DFT results

WNi3 (space group I4/mmm), at 5 GPa
functional: HSE06
volume: 11.3 Å³ per atom

LiMn₃S₄F₂ (space group P3̄m1, No. 164), uniaxially strained by -2% along [112̄0]
functional: r2SCAN
density of states within about 0.2 eV of the Fermi level: 0.249 states/eV per atom
spin polarisation near the Fermi level: 92.23 %
largest spin moment on one atom: 4.145 μB